- amorphous HfO2 with 6.7 OH groups/nm², surface Hf atom (bonded to 6 O, and to F of the adsorbate; 3.1 Å below the adsorbate-free surface's top heavy atom) beside reacted ClF3 (split into ClF (with no bond to the surface) and 2 × F (on Hf)), coverage = 0.84/nm2: HSE06 ΔSCF on r²SCAN+rVV10 geometries (remark: its lab check passed, but had no case like this; one small patch, and a learned potential made the glass; other products may be lower; less sure for a transition metal in a compound) Hf 4f7/2 BE shift from the substrate signal 0.28 eV
- hydrogenated amorphous carbon (a-C:H) with 36% H (modelled as C96H54), one Ar atom, at one cell's lowest site, centred 2.35 Å from the nearest atom of the undisturbed glass, closest contact Ar to H 2.44 Å, at rest: r²SCAN+rVV10 (remark: the glass is a bond-switching model) highest harmonic vibrational wavenumber of the guest in the rigid glass 180 1/cm, 2nd largest harmonic wavenumber of the guest species with the host immobilized 120 1/cm, 3rd highest harmonic frequency from the guest-only partial Hessian 90 1/cm
- orthorhombic Ni2Si in Pnma, orthorhombic, O atoms dispersed at random in the lattice interstices, concentration of 12.0 per 100 host sites: PBEsol (remark: a cell changed shape, which a film might not allow; not fully relaxed) density of states at the Fermi level 0.39 states/(eV atom)
- a-InGaZnO (In:Ga:Zn = 2:1:2), O atom (bonded to 3 In and 1 Zn; 2.83 Å from the defect) at an O vacancy (charge 0; the missing O was bonded to 2 In and 2 Zn; nearest metals Zn at 1.8 Å, In at 1.9 Å, Zn at 2.2 Å, In at 2.5 Å and In at 2.9 Å): r2SCAN (remark: such values missed their lab check; a learned potential made the glass; it may ionize in a larger cell) electric quadrupole coupling constant C_Q of the O-17 nucleus -1.68 MHz, EFG asymmetry parameter η 0.85